First-principles data

With rev-vdW-DF2, we obtain for the band of the Mo-Cl stretch of Cl bonded to Mo (mixed with the motion of the slab's own bonds; one mode per cell) at the reacting site after the step Si-H* + MoCl5 → Si-MoCl4* + HCl on Si(100)-(2×1) with the dangling bond of each dimer atom saturated by H (slab model with a cell area of 1.2 nm²) (remark: not checked against measurements; the product may have lower forms; less sure, as it couples to atoms that were held) an IR band intensity per simulation cell (electric field along the surface normal) of 0.0 km/mol.